First-principles data

r2SCAN+rVV10 gives a W_Pb center in galena (lead sulfide) (remark: the spin is unsure) a number of unpaired spins in charge state +4 of 0.0, a number of unpaired spins in charge state +3 of 1, a number of unpaired spins in charge state +2 of 2, a W site-projected magnetic moment inside the PAW augmentation sphere, defect charge +3 of 0.93 μ_B and a W site-projected magnetic moment inside the PAW augmentation sphere, defect charge +2 of 1.68 μ_B.
r2SCAN meta-GGA predicts that a Ti_Si center in zircon (ZrSiO₄) has a number of unpaired spins in charge state +2 of 0.0, a number of unpaired spins in charge state +1 of 1, a number of unpaired spins in charge state 0 of 0.0 and a number of unpaired spins in charge state -1 of 1.
r2SCAN+rVV10 predicts that a C_Mg center in ordered Mg₀.₇₅Cd₀.₂₅Te in P4̄3m (ordered alloy) has a number of unpaired spins in charge state +2 of 0.0, a number of unpaired spins in charge state +1 of 1, a number of unpaired spins in charge state 0 of 0.0, a number of unpaired spins in charge state -1 of 1, a number of unpaired spins in charge state -2 of 0.0 and a number of unpaired spins in charge state -3 of 1.
r2SCAN+rVV10 gives interstitial Au in monoclinic As2Se3 in P21/c (remark: the spin is unsure; a lower state may be missing) a number of unpaired spins in charge state +3 of 0.0, a number of unpaired spins in charge state +2 of 1, a number of unpaired spins in charge state +1 of 0.0, a number of unpaired spins in charge state -1 of 0.0 and an Au site-projected magnetic moment inside the PAW augmentation sphere, defect charge +2 of 0.20 μ_B.